Within GGA-PBE, Cs2LiGaCl6 (P4/mmm) is found to have an electron band mass of 0.69 m_e.
LiF (Fm-3m) (pressurized to 10 GPa) was studied in r²SCAN (remark: doubtful), where its electron band mass equals 0.96 m_e.
Ge4SnSiN8 (R3m) was studied in r²SCAN, where its electron band mass equals 0.40 m_e.
KLiMn3O6 (C2) (pressurized to 4 GPa) was studied in PBE+U, where its electron band mass equals 2.02 m_e.
Within GGA-PBEsol, ordered Ga0.2Al0.8P (Cm) ((001) biaxial strain, ε = -2%) is found to have an electron band mass of 0.33 m_e.
Within GGA-PBE, spinel CdIn2O4 is found to have an electron band mass of 0.15 m_e.
BaZrS3 (P6_3/mmc) was studied in rSCAN (remark: doubtful: the gap is so narrow that the bands may be inverted), where its electron band mass equals 0.17 m_e.
Within GGA-PBE, ordered Sc0.8In0.2N (R-3m) (-3% biaxial strain parallel to (0001), zero out-of-plane strain) (remark: doubtful: the gap is so narrow that the bands may be inverted) is found to have an electron band mass of 0.35 m_e.